[LAK on r2SCAN geometries] GaAs:Sc (F-43m, N_Sc = 6.9×10²⁰ cm⁻³, 3.12% of Ga sites), neutral dopants in a periodic supercell, undoped r2SCAN lattice parameters, without SOC (remark: not checked against measurements): mean energy of the Sc d level in the conduction band (above the valence band edge) = 2.20 eV, bottom of the Sc d level in the conduction band (above the valence band edge) = 1.87 eV, top of the Sc d level in the conduction band (above the valence band edge) = 2.55 eV, filling of the Sc d level in the conduction band = 0.0 %, share on Sc of the Sc d level in the conduction band = 52 %